- NiPdSi in P4/nmm, no spin: r2SCAN meta-GGA calculated density 8.51 g/cm^3, E_coh 5.12 eV atom⁻¹, N(EF) 0.13 per eV per atom
- delafossite CuScO2 in R-3m: DFT (PBE) calculated density 4.48 g/cm^3, formation energy with respect to competing phases -3 meV/atom, E_coh 5.84 eV atom⁻¹
- RbAgMnI4 in I-4: r2SCAN+U calculated density 4.17 g/cm^3, formation energy with respect to competing phases 15 meV/atom
- tetragonal Al8Fe4Zr in #139: r2SCAN meta-GGA calculated density 4.81 g/cm^3, formation energy with respect to competing phases -30 meV/atom, E_coh 4.46 eV atom⁻¹, N(EF) 0.42 per eV per atom
- triclinic Hf3Lu2O9 in #1: DFT (PBE) calculated density 9.92 g/cm^3, formation energy with respect to competing phases 38 meV/atom, E_coh 7.43 eV atom⁻¹
- orthorhombic CuP3Si2 in #44: r2SCAN meta-GGA calculated density 3.30 g/cm^3, formation energy with respect to competing phases -95 meV/atom, E_coh 4.17 eV atom⁻¹, N(EF) 0.05 per eV per atom
- tetragonal BrCl4Cs2Mn in #123: r2SCAN+U calculated density 3.15 g/cm^3, formation energy with respect to competing phases 42 meV/atom
- rhombohedral Al3CuLi4O8 in #166: r2SCAN meta-GGA calculated density 3.83 g/cm^3, formation energy with respect to competing phases 9 meV/atom, E_coh 5.27 eV atom⁻¹
- cubic CrF6KMn in #216: DFT (PBE) calculated density 3.25 g/cm^3, formation energy with respect to competing phases -10 meV/atom, E_coh 4.39 eV atom⁻¹ [experiment: CrF6KMn (tetragonal): density 3.377 g/cm³ (X-ray density)]
- tetragonal EuH4Zn in #88: r2SCAN meta-GGA calculated density 5.23 g/cm^3, formation energy with respect to competing phases 40 meV/atom, E_coh 2.53 eV atom⁻¹
- wolframite-type nickel molybdate in #13: r2SCAN meta-GGA calculated density 5.77 g/cm^3, formation energy with respect to competing phases -69 meV/atom, E_coh 5.45 eV atom⁻¹
- orthorhombic Ba2CrO4 in #62: r2SCAN meta-GGA calculated density 5.48 g/cm^3, formation energy with respect to competing phases -25 meV/atom, E_coh 5.49 eV atom⁻¹
- monoclinic B3Ga2O20P5 in #5: r2SCAN meta-GGA calculated density 2.96 g/cm^3, formation energy with respect to competing phases 15 meV/atom, E_coh 5.66 eV atom⁻¹
- hexagonal CsO3Ru in #194: r2SCAN meta-GGA calculated density 5.18 g/cm^3, formation energy with respect to competing phases 10 meV/atom, E_coh 4.50 eV atom⁻¹
- orthorhombic lutetium manganite: r2SCAN+U+rVV10 calculated density 8.47 g/cm^3
- orthorhombic CdHg4O5 in #40: r2SCAN+rVV10 calculated density 10.62 g/cm^3, formation energy with respect to competing phases 19 meV/atom, E_coh 2.46 eV atom⁻¹